Calculated properties

Within BEEF-vdW, the (010) surface of SrZnSn2 in P21/m (9.0 Å film) is found to have a work function of 3.95 eV.